Calculated properties

| Compound | System | Method | Remark | Base-10 logarithm of the per-site rate (s⁻¹, per free site) of barrier crossing from the gas at 1 Torr and 400 °C | Base-10 logarithm of the per-site rate (s⁻¹, per free site) of barrier crossing from the gas at 1 Torr and 600 °C | Base-10 logarithm of the per-site rate (s⁻¹, per free site) of barrier crossing from the gas at 1 Torr and 800 °C | Base-10 logarithm of the per-site rate (s⁻¹, per free site) of barrier crossing from the gas at 1 Torr and 1000 °C | log10 of the rate constant in s⁻¹ from the adsorbed state at 400 °C | log10 of the rate constant in s⁻¹ from the adsorbed state at 600 °C |
|---|---|---|---|---|---|---|---|---|---|
| H-covered Si(001)-2×1, with one P atom just under the site | reaction Ge2H6(g) + H* → GeH3* + GeH4(g) (exchange with a surface group; the two bonds swap partners) at a surface Si atom, 2.36 nm² cell | transition-state theory on rev-vdW-DF2//r2SCAN+rVV10 | not checked against measurements; a lower path may exist; its electronic state is in doubt | -8.1 | -5.4 | -3.7 | -2.5 | 0.8 | 3.8 |